Simulation summary

Q: What does CCSD(T)//ωB97X-D3(BJ) give for the gas-phase ion-pair formation e⁻ + HfCl2(OMe) → HfCl2⁻ + OCH3⁺ (rearranged) + e⁻ (remark: not checked against measurements)?
A: The thermochemical threshold at 0 K is 11.07 eV.

Task: estimate the B2GP-PLYP-D3(BJ)//ωB97X-D3(BJ) result for the gas-phase ion-pair formation e⁻ + WF → W⁺ + F⁻ + e⁻ (remark: not checked against measurements; includes a large, rough spin-orbit shift).
Answer: thermochemical threshold at 0 K 9.64 eV

Q: What does r2SCAN-D4//ωB97X-D3(BJ) give for the gas-phase dissociative electron attachment e⁻ + CMe4 → tBu + CH3⁻ (parent molecule: neopentane) (remark: not checked against measurements)?
A: The thermochemical threshold at 0 K is 3.35 eV.

Task: estimate the r2SCAN-D4//ωB97X-D3(BJ) result for the gas-phase dissociative ionization e⁻ + PO(OMe)2 → PO(OMe) + OCH3⁺ (rearranged) + 2 e⁻ (remark: not checked against measurements).
Answer: thermochemical threshold at 0 K 9.39 eV

Q: What does CCSD(T)//ωB97X-D3(BJ) give for the gas-phase dissociative ionization e⁻ + Zn(SH) → Zn⁺ + SH + 2 e⁻ (remark: not checked against measurements)?
A: The thermochemical threshold at 0 K is 10.59 eV.

Task: estimate the r2SCAN-D4//ωB97X-D3(BJ) result for the gas-phase dissociative electron attachment e⁻ + AlCl2(NHtBu) → AlCl(NHtBu)⁻ + Cl (remark: not checked against measurements).
Answer: thermochemical threshold at 0 K 3.46 eV

Q: What does PBE0-D3(BJ)//ωB97X-D3(BJ) give for the gas-phase dissociative ionization e⁻ + MoCl5(NHMe2) → MoCl5⁺ + HNMe2 + 2 e⁻ (remark: not checked against measurements)?
A: The thermochemical threshold at 0 K is 10.32 eV.

Task: estimate the PBE0-D3(BJ)//ωB97X-D3(BJ) result for the gas-phase dissociative electron attachment e⁻ + Ru(cod)(CO)2 → Ru(CO)2⁻ + cod (cod: 1,5-cyclooctadiene) (remark: not checked against measurements).
Answer: thermochemical threshold at 0 K 1.38 eV